Within r2SCAN-D4//ωB97X-D3(BJ), the gas-phase reaction SiCl3(CH2CH2CH3) + Si(NH2)(OSiH3)3 → Si(OSiH3)3(NHSiCl2(CH2CH2CH3)) + HCl (second reactant: a molecular model of an amino group on oxide; surface modeled: silicon oxynitride) (remark: not checked against measurements) is found to have a Δ‡H at 298 K (singlet PES, referenced to separated reactants) of 49.2 kJ mol⁻¹.
the gas-phase reaction SiH(NMe2)3 + HF → SiHF(NMe2)2 + HNMe2 was studied in CCSD(T)//PBE0-D3(BJ) (remark: not checked against measurements; the barrier from the reactants' complex may be much higher), where its enthalpy of activation, ΔH‡, at T = 298 K for a single step, with separated reactants as the zero of enthalpy equals 9.6 kJ mol⁻¹.
TaI5 + Si2H6 → TaHI4 + SiH3SiH2I (gas-phase ligand exchange) was studied in PBE0-D3(BJ)//ωB97X-D3(BJ) (remark: not checked against measurements), where its Δ‡H at 298 K (singlet PES, referenced to separated reactants) equals 46.6 kJ mol⁻¹.
Within PBE0-D3(BJ), the gas-phase reaction Ti(MeCp)Et3 → Ti(MeCp)HEt2 + C2H4 (remark: not checked against measurements) is found to have a ΔH‡_298K for a single step of 141.5 kJ mol⁻¹ and an entropy of activation at 298 K and 1 bar (one step) of -15 J/(mol K).
the gas-phase reaction HfCl3(NEtMe) → HfCl3(NHMe) + C2H4 was studied in CCSD(T)//PBE0-D3(BJ) (remark: not checked against measurements), where its ΔH‡_298K for a single step equals 327.8 kJ mol⁻¹.
the gas-phase reaction AlMe2(iPr) → AlHMe2 + propene was studied in ωB97M(2)//PBE0-D3(BJ) (remark: the same calculation in ωB97M-V missed its lab check), where its ΔH‡_298K for a single step equals 129.4 kJ mol⁻¹.
Within r2SCAN-D4//PBE0-D3(BJ), the gas-phase reaction SiH3Br → SiHBr + H2 (remark: the same calculation in ωB97M-V missed its lab check on main-group barriers) is found to have an activation enthalpy ΔH‡ at 298 K, one step of 239.1 kJ mol⁻¹.
Within r2SCAN-D4//ωB97X-D3(BJ), the gas-phase oxidative addition Ru(chd)(CO)2 + SiH2Cl2 → Ru(SiH2Cl)(chd)Cl(CO)2 (chd: 1,3-cyclohexadiene) (remark: the same calculation in ωB97M-V missed its lab check on activation energies; part of the path wasn't followed, so the barrier may be higher) is found to have a Δ‡H at 298 K (singlet PES, referenced to separated reactants) of -13.8 kJ mol⁻¹.